Simulation summary

When a slab model of the orthorhombic Pca21 ZrO2 (100) surface (free-standing, 6 cation layers) (Ps ∥ c, 1×2 supercell, clean faces, 1 Hf-for-Zr substitution(s) per 51 Å², located in the middle layers) is calculated with r2SCAN+rVV10 (remark: not checked against measurements; the doped film is only metastable), the avg. effective CN of Hf is 6.5, the average nearest-neighbor bond length of Hf is 2.122 Å, the mean net atomic charge of Hf from Bader analysis is 2.66 e and the mean change in the vectors of bonds distant from the dopant sites is 0.00 Å.